Simulation summary

Calculations on the gas-phase dissociative electron attachment e⁻ + MoCp(OMe) → Mo(OMe)⁻ + Cp with B2GP-PLYP-D3(BJ)//ωB97X-D3(BJ) (remark: not checked against measurements) yield a thermodynamic threshold (T = 0 K) of 3.85 eV.

Calculations on single W atom on freestanding InSe monolayer with one Se vacancy in the top Se layer with r2SCAN+rVV10 (remark: not checked against measurements; may not be converged; a trap on the path costs more to leave; from below, a trap on the path costs more to leave; the highest hop lies on one face, not in the crossing; assumes that the spin changes freely; leaving the opening costs more) yield an energy barrier for penetration through the sheet from above, measured from the landing site of 1.52 eV and a through-sheet diffusion barrier from below, starting at the landing site of 0.65 eV.

Calculations on the etch step (*C)3SiH + I(g) → (*C)3Si• + HI(g) (I• taking H) on 4H-SiC(0001):H (1 H per top Si) (0.98 nm² cell) with HSE06-D3(BJ)//r2SCAN+rVV10 with a CCSD(T) cluster correction (remark: this method missed its lab check on barriers; no saddle was found; on the hexagonally stacked one of this polytype's two terraces; semilocal DFT tends to lower or remove radicals' barriers) yield an activation energy Ea with respect to the adsorbed reactant state of 0.99 eV.

With B2GP-PLYP-D3(BJ)//ωB97X-D3(BJ), we obtain for electron-attachment-induced dissociation of gaseous RuI into Ru⁻ and a neutral iodine atom (remark: not checked against measurements; includes a large, rough spin-orbit shift; an atom's spin-orbit lowering may be too small) a thermodynamic threshold (T = 0 K) of 1.76 eV.

Calculations on Co on the Ga site in ZnGaInO4 [P2/m] (Ga and Zn ordered in rows, charge +1, spin 3/2, about Cs symmetry, nucleus: Ga with 5 O at 1.86 to 2.14 Å, 3.32 Å from the atom with the most spin, mean of 2 alike) with HSE06 (remark: the ground state is unsure; the isotropic part lacks core polarization) yield a Fermi contact term for ⁶⁹Ga of 5.44 MHz and a dipolar hyperfine coupling T(⁶⁹Ga) (A∥ = A_iso + 2T) of 1.22 MHz.

With r2SCAN+rVV10, we obtain for a Cl atom (bonded to Zr; one of 3 alike) of intact adsorbed ZrCl4 on a-Al2O3 (7.2 OH/nm²) (coverage 0.90 per nm²) (remark: one small patch, and a learned potential made the glass; the surface is metastable, as it has a lower form; a bond of the surface opens) an interatomic distance between bonded Cl and Zr atoms of 2.38 Å and a z coordinate relative to the highest non-hydrogen atom of the slab without adsorbate of 2.4 Å.

Calculations on HfO2:Ca (Pca2₁, 6.25% cation-site substitution, 3.12% of O sites vacant for charge balance) ((001) film at -2% biaxial strain, one quasi-random Hf30Ca2O62 cell, single domain, axis 1 the long one and 3 along the polarization as counted from fluorite) with LDA (remark: not checked against measurements) yield a stiffness coefficient C44 of 90 GPa, a stiffness coefficient C55 of 91 GPa and a stiffness coefficient C66 of 128 GPa.

Calculations on Rh on the Ta site in B-Ta2O5 [C2/c] with r2SCAN yield a Q_Bader(Rh), q = -2 of 1.54 e and a Q_Bader(Rh), q = -3 of 1.33 e.

With HSE06 on r2SCAN geometries, we obtain for a Zn atom (bonded to 3 O; to 4 O without the defect; 2.54 Å from the defect) at an O vacancy (charge +2; the missing O was bonded to 4 Zn; nearest metals Zn at 2.4 Å, Zn at 2.5 Å, Zn at 2.5 Å, Zn at 2.7 Å and Zn at 3.6 Å) in a-GaZnO (Ga:Zn = 1:5) (remark: such values missed their lab check; a learned potential made the glass) a ⁶⁷Zn quadrupolar coupling constant C_Q of 57.1 MHz.

Calculations on the reaction O-H* + HfCp(OMe)3 → O-Hf(C5H5)(OMe)2* + MeOH (HfCp(OMe)3 = (cyclopentadienyl)trimethoxohafnium) on hydroxylated monoclinic ZrO2(-111), with 4.5 bridging OH per nm² (1.33 nm² cell) with HSE06-D3(BJ)//r2SCAN+rVV10 (remark: r2SCAN+rVV10 missed its lab check on barriers; a lower path may exist; includes a rearrangement of the surface) yield a reaction barrier from the adsorbed state of 1.10 eV.

With PBE0-D3(BJ)//ωB97X-D3(BJ), we obtain for the product complex of the gas-phase protolysis Cu(iPr-amd) + CH3OH → Cu(CH3O) + HiPr-amd (singlet; HiPr-amd: N,N'-diisopropylacetamidine, iPr-amd: N,N'-diisopropylacetamidinate) (remark: not checked against measurements) a relative enthalpy at 298 K (vs. separated reactants) of -141.4 kJ mol⁻¹.

Calculations on one Ar atom in amorphous organosilica (SiCOH) with a quarter of its siloxane linkages replaced by Si-CH2-Si (represented by Si32C16O48H32) with PBE0-D3(BJ) on r2SCAN+rVV10 geometries (remark: not checked against measurements; the glass is a bond-switching model) yield a median of ETS − E_gas for permeation over 5 cells (TS: highest point of the easiest path through the glass, gas: free-gas reference state) of 0.69 eV and a median migration energy Em of 5 model cells (deepest site to the peak of the lowest-barrier path across the glass) of 0.90 eV.

Calculations on the reaction CH3C* + O* → CH2C* + OH* on Pt(111) with r2SCAN+rVV10//rev-vdW-DF2 (remark: not checked against measurements) yield a ΔE_rxn (species adsorbed separately) of 0.32 eV.

Calculations on the gas-phase reaction CdH2 → Cd + H2 with PBE0-D3(BJ)//ωB97M-V (remark: not checked against measurements) yield a ΔH^‡(298 K), single step of 290.9 kJ mol⁻¹.

Calculations on bare AlN(10-10) following fluorine adsorption, 4.3 × 10¹⁴ cm⁻² F added (0.93 nm² cell) with r2SCAN+rVV10 (remark: a rebuilt layer, which a real surface needn't reach) yield a vacuum level shift relative to the unmodified surface, referenced to the electrostatic potential deep in the slab of 1.78 eV.

With HSE06, we obtain for free-standing 1T-HfS2 ML with CH in place of one S atom (remark: one charge is never the lowest in HSE06 (negative U); such values missed their lab check) a (+1/0) donor level above the valence band of 1.23 eV, a donor ionization energy (+1/0) of 0.95 eV and a (+1/0) transition level referenced to vacuum of -5.83 eV.